Calculated properties

r²SCAN+rVV10 gives a surface Pd atom (bonded to 9 Pd, and to 2 C of the adsorbate; 0.1 Å above the adsorbate-free surface's top heavy atom; one of 2 alike) beside reacted MgCp2 (split into C5H5Mg (on Pd) and C5H5 (on Pd)) on bare Pd(111) (coverage 0.95 per nm²) (remark: other products may be lower) a shortest bond length Pd-Pd of 2.75 Å, a longest bond length Pd-Pd of 2.86 Å, a shortest bond length Pd-C (to the adsorbate) of 2.19 Å and a longest bond length Pd-C (to the adsorbate) of 2.23 Å.